Computed values

Ba2O2SeTeZn2 (P3m1, No. 156) by GGA-PBEsol (remark: doubtful) → mean electronic dielectric constant ε∞ 5.974, lattice thermal conductivity at 300 K, averaged over x, y and z 3.077 W m⁻¹ K⁻¹, lattice thermal conductivity κ⊥ (normal to c) at 300 K 3.751 W m⁻¹ K⁻¹, lattice thermal conductivity parallel to c (300 K) 1.730 W m⁻¹ K⁻¹, mean phonon thermal conductivity κph at 300 K, excluding phonon-isotope scattering 3.111 W m⁻¹ K⁻¹, n∞ (orientational average) 2.444
ordered Mg0.5Zn0.5Te (I-42d, No. 122) by DFT-LDA → theoretical energy band gap 1.7 eV
BGa2InSb4 (R3m, No. 160) by GGA-PBEsol → mean atomic volume 27 Å^3/atom
GaIrRhZn (F-43m, No. 216) by PET-OMAD-S (machine-learned potential) → formation enthalpy -0.5 eV per atom
ScBiSb2Se2Te4 (Pm) by r2SCAN+D3(BJ) → mean atomic volume 31 Å^3/atom
ordered MgSe0.4Te0.6 (I-4m2, No. 119) by r²SCAN → mean atomic volume 31 Å^3/atom
CuGeNO (Pmc2_1, No. 26) by mBEEF → mean atomic volume 13 Å^3/atom
C2CdSSc4 (P-6m2, No. 187) by PET-OMat-S (machine-learned potential) → bulk modulus B0 78 GPa
Nb6VAl (Pm-3) by PET-MAD-S 1.6 (machine-learned potential) → bulk modulus B0 141 GPa
TiSi4C5 (P3m1) by PET-MAD-S 1.6 (machine-learned potential) (remark: without LO-TO splitting) → ω_max(Γ) 900 cm-1
CoMnSe4Zn2 (P-42m, No. 111), +0.75% uniaxial strain parallel to [001] by MACE-MPA-0 (machine-learned potential) (remark: doubtful: it relaxed to a cell whose proportions differ from the given one's by over 8%) → lowest zone-center optical phonon frequency (negative if imaginary) 55.15 cm-1
Al5As5In2Sb2 (R3m, No. 160) by HISS+SOC → theoretical smallest valence-to-conduction band gap at the same k-point 1.325 eV